With ωB97M-V/SMD//B3LYP-D4, we obtain for Si–O bond cleavage in SiF3-OSiH3 (a cluster model of SiO2) by OH⁻ in aqueous solution (6 additional explicit water molecules, 1 M etchant, associative mechanism) (remark: this method missed its lab check) a Gibbs energy of the reactant complex relative to the separated reactants (25 °C) of 27.3 kJ/mol, a Gibbs energy of the first intermediate relative to the separated reactants (adduct, 25 °C) of -79.8 kJ/mol, a Gibbs energy of the second transition state relative to the separated reactants (Si-O forms, 25 °C) of -53.1 kJ/mol, a Gibbs energy of the second intermediate relative to the separated reactants (adduct, 25 °C) of -56.1 kJ/mol, a Gibbs energy of the third intermediate relative to the separated reactants (adduct, 25 °C) of -27.3 kJ/mol and a Gibbs energy of the fourth intermediate relative to the separated reactants (adduct, 25 °C) of -39.6 kJ/mol.
With PBE0-D3(BJ)/SMD//B3LYP-D4, we obtain for the aqueous cleavage of the Si-Si bond of Si(NH2)3-SiH3 (a cluster model of silicon-rich nitride) by F⁻ (3 additional explicit water molecules, 1 M etchant, associative mechanism) (remark: this method missed its lab check) a Gibbs energy of the reactant complex relative to the separated reactants (25 °C) of 28.1 kJ/mol, a Gibbs energy of the first transition state relative to the separated reactants (Si-F forms, 25 °C) of 61.3 kJ/mol, a Gibbs energy of the first intermediate relative to the separated reactants (adduct, 25 °C) of 45.6 kJ/mol, a Gibbs energy of the second transition state relative to the separated reactants (Si-Si breaks, 25 °C) of 57.5 kJ/mol, a Gibbs energy of the second intermediate relative to the separated reactants (with the bond broken and a new group on the center, 25 °C) of 32.8 kJ/mol and a Gibbs energy of the third transition state relative to the separated reactants (H transfer, 25 °C) of 54.6 kJ/mol.
With LC-ωPBE-D3(BJ)/SMD//B3LYP-D4, we obtain for the aqueous cleavage of the Si-O bond of Si(OH)3-OSiH3 (a cluster model of SiO2) by H3PO4 (1 further explicit water, etchant at 1 mol/L, associative path) (remark: this method missed its lab check) a Gibbs energy of the reactant complex relative to the separated reactants (25 °C) of 14.7 kJ/mol, a Gibbs energy of the first transition state relative to the separated reactants (Si-O forms, 25 °C) of 46.7 kJ/mol, a Gibbs energy of the first intermediate relative to the separated reactants (adduct, 25 °C) of 42.1 kJ/mol, a Gibbs energy of the second transition state relative to the separated reactants (H transfer, 25 °C) of 72.9 kJ/mol, a Gibbs energy of the second intermediate relative to the separated reactants (adduct, 25 °C) of 55.4 kJ/mol and a Gibbs energy of the third transition state relative to the separated reactants (Si-O breaks, 25 °C) of 64.9 kJ/mol.
Calculations on silicon cluster Si(SiH3)(OH)2-H: Si-H cleavage by aqueous OH⁻ with N(CH3)4⁺ (associative mechanism, 3 additional explicit waters, preformed etchant complex at 1 mol/L) with PBE0-D3(BJ)/SMD//B3LYP-D4 (remark: this method missed its lab check) yield a Gibbs energy of the reactant complex relative to the separated reactants (25 °C) of -18.8 kJ/mol, a Gibbs energy of the intermediate relative to the separated reactants (adduct, 25 °C) of 6.5 kJ/mol, a Gibbs energy of the second transition state relative to the separated reactants (Si-H breaks and H transfer, 25 °C) of 26.6 kJ/mol and a Gibbs energy of the product complex relative to the separated reactants (25 °C) of -101.1 kJ/mol.
With DLPNO-CCSD(T)/CBS//B3LYP-D4 plus ωB97M-V/SMD solvation, we obtain for Si-Si bond cleavage in SiF3-SiH3 (a cluster model of silicon) by NH2O⁻ in aqueous solution (3 additional explicit water molecules, 1 M etchant, associative mechanism) (remark: this method missed its lab check) a Gibbs energy of the reactant complex relative to the separated reactants (25 °C) of 40.9 kJ/mol, a Gibbs energy of the first intermediate relative to the separated reactants (adduct, 25 °C) of -37.1 kJ/mol, a Gibbs energy of the second transition state relative to the separated reactants (Si-O forms and H transfer, 25 °C) of -8.9 kJ/mol, a Gibbs energy of the second intermediate relative to the separated reactants (adduct, 25 °C) of -55.1 kJ/mol, a Gibbs energy of the third transition state relative to the separated reactants (Si-N breaks, 25 °C) of -39.4 kJ/mol and a Gibbs energy of the third intermediate relative to the separated reactants (adduct, 25 °C) of -76.1 kJ/mol.
With ωB97M-V/SMD//B3LYP-D4, we obtain for the aqueous cleavage of the Si-Si bond of Si(OH)2-Si on an edge of a ten-atom silicon cage capped with H, as on a (100) face (a cluster model of silicon), by water (helped by H3PO4) (3 additional explicit water molecules, 1 M etchant, associative mechanism) (remark: this method missed its lab check) a Gibbs energy of the reactant complex relative to the separated reactants (25 °C) of 19.2 kJ/mol, a Gibbs energy of the first transition state relative to the separated reactants (Si-O forms, 25 °C) of 68.5 kJ/mol, a Gibbs energy of the first intermediate relative to the separated reactants (adduct, 25 °C) of 65.6 kJ/mol, a Gibbs energy of the second transition state relative to the separated reactants (Si-Si breaks and H transfer, 25 °C) of 86.2 kJ/mol, a Gibbs energy of the second intermediate relative to the separated reactants (with the bond broken and a new group on the center, 25 °C) of 73.3 kJ/mol and a Gibbs energy of the third transition state relative to the separated reactants (H transfer, 25 °C) of 76.3 kJ/mol.
Calculations on the Si-C bond-breaking step in the wet etch of Si(OSiH3)(OH)2-CH3 (cluster model of an organosilicate low-k dielectric) by aqueous OH⁻ with N(CH3)4⁺ (associative mechanism, 3 additional explicit waters, preformed etchant complex at 1 mol/L) with LC-ωPBE-D3(BJ)/SMD//B3LYP-D4 (remark: this method missed its lab check) yield a Gibbs energy of the reactant complex relative to the separated reactants (25 °C) of -9.2 kJ/mol, a Gibbs energy of the first transition state relative to the separated reactants (Si-O forms, 25 °C) of 46.6 kJ/mol, a Gibbs energy of the intermediate relative to the separated reactants (adduct, 25 °C) of 30.1 kJ/mol, a Gibbs energy of the second transition state relative to the separated reactants (Si-C breaks and H transfer, 25 °C) of 133.0 kJ/mol and a Gibbs energy of the product complex relative to the separated reactants (25 °C) of -106.2 kJ/mol.
Calculations on the oxidation of the Si-Si bond in the silicon cluster model Si(OH)3-SiH2F by H2O2 in aqueous solution (3 additional explicit water molecules, 1 M etchant, stepwise oxidation) with PBE0-D3(BJ)/SMD//B3LYP-D4 (remark: this method missed its lab check) yield a Gibbs energy of the reactant complex relative to the separated reactants (25 °C) of 11.6 kJ/mol, a Gibbs energy of the intermediate relative to the separated reactants (with the bond whole, 25 °C) of 35.8 kJ/mol, a Gibbs energy of the second transition state relative to the separated reactants (2 Si-O bonds form, Si-Si breaks, O-O breaks and H transfer, 25 °C) of 57.2 kJ/mol and a Gibbs energy of the product complex relative to the separated reactants (25 °C) of -549.1 kJ/mol.
With ωB97M-V/C-PCM//B3LYP-D4, we obtain for the aqueous cleavage of the Si-O bond of SiH(SiH3)2-OH (a cluster model of silicon) by water (3 further explicit waters, in pure water, associative path) (remark: this method missed its lab check) a Gibbs energy of the reactant complex relative to the separated reactants (25 °C) of 15.7 kJ/mol, a Gibbs energy of the first intermediate relative to the separated reactants (adduct, 25 °C) of 100.3 kJ/mol, a Gibbs energy of the second intermediate relative to the separated reactants (adduct, 25 °C) of 85.1 kJ/mol, a Gibbs energy of the third transition state relative to the separated reactants (Si-O breaks, 25 °C) of 88.4 kJ/mol and a Gibbs energy of the product complex relative to the separated reactants (25 °C) of 14.8 kJ/mol.
With ωB97M-V/SMD//B3LYP-D4, we obtain for the aqueous cleavage of the Si-O bond of Si(CH2OH)(OH)2-OSiH3 (a cluster model of a low-k film or a silane's monolayer) by OH⁻ (3 further explicit waters, etchant at 1 mol/L, associative path) (remark: this method missed its lab check) a Gibbs energy of the reactant complex relative to the separated reactants (25 °C) of -17.7 kJ/mol, a Gibbs energy of the first transition state relative to the separated reactants (Si-O forms and H transfer, 25 °C) of 29.9 kJ/mol, a Gibbs energy of the intermediate relative to the separated reactants (adduct, 25 °C) of -2.0 kJ/mol, a Gibbs energy of the second transition state relative to the separated reactants (Si-O breaks, 25 °C) of 21.0 kJ/mol and a Gibbs energy of the product complex relative to the separated reactants (25 °C) of -10.5 kJ/mol.
With LC-ωPBE-D3(BJ)/SMD//B3LYP-D4, we obtain for the aqueous cleavage of the Ti-N bond of Ti(OOH)(OH)2-NHTi(OH)3 (a cluster model of titanium nitride in peroxide) by H2O2 (keeping its O-O bond) (3 further explicit waters, etchant at 1 mol/L, a path on which the metal first binds the new group) (remark: this method missed its lab check; includes the metal's uptake of water; the metal may hold too few waters; forms with a further bridge, which can be much lower, were left out) a Gibbs energy of the reactant complex relative to the separated reactants (25 °C) of 2.3 kJ/mol, a Gibbs energy of the first intermediate relative to the separated reactants (with the bond whole and a new group other than water on the metal, 25 °C) of 9.0 kJ/mol, a Gibbs energy of the second intermediate relative to the separated reactants (with the bond whole and a new group other than water on the metal, 25 °C) of -20.8 kJ/mol, a Gibbs energy of the third transition state relative to the separated reactants (H transfer, 25 °C) of -16.6 kJ/mol and a Gibbs energy of the third intermediate relative to the separated reactants (with the bond whole and a new group other than water on the metal, 25 °C) of -52.9 kJ/mol.
Calculations on the Si–Si bond-breaking reaction between OH⁻ and Si(OH)3-Si(GeH3)3, a cluster model for SiGe, in water (3 additional explicit water molecules, 1 M etchant, associative mechanism) with PBE0-D3(BJ)/SMD//B3LYP-D4 (remark: this method missed its lab check) yield a Gibbs energy of the reactant complex relative to the separated reactants (25 °C) of -22.2 kJ/mol, a Gibbs energy of the first transition state relative to the separated reactants (Si-O forms and H transfer, 25 °C) of 41.7 kJ/mol, a Gibbs energy of the first intermediate relative to the separated reactants (adduct, 25 °C) of 12.3 kJ/mol, a Gibbs energy of the second intermediate relative to the separated reactants (with the bond broken and a new group on the center, 25 °C) of -43.3 kJ/mol, a Gibbs energy of the third transition state relative to the separated reactants (H transfer, 25 °C) of -25.2 kJ/mol and a Gibbs energy of the product complex relative to the separated reactants (25 °C) of -86.3 kJ/mol.